Crystal & Method & Remark & ΔE$_{ads}$ in the physisorption well (negative when bound) [eV] \\
\hline
one H$_{2}$O molecule on free-standing monolayer h-BN with a 13-atom hole (the three rings about one B) whose 9 rim atoms each carry one H & RPBE-D3(0) on r2SCAN+rVV10 geometries & r2SCAN+rVV10 missed its lab check on the few such cases measured & -0.300 \\